orthorhombic MgCd$_{2}$Zn$_{2}$O$_{5}$ [C222$_{1}$, orthorhombic]
functional: TPSS
CBM effective mass: 0.14 m0

hexagonal KSnAs [P6$_{3}$mc, hexagonal], +2% (10$\bar{1}$0) biaxial strain
functional: LDA
CBM effective mass: 0.09 m0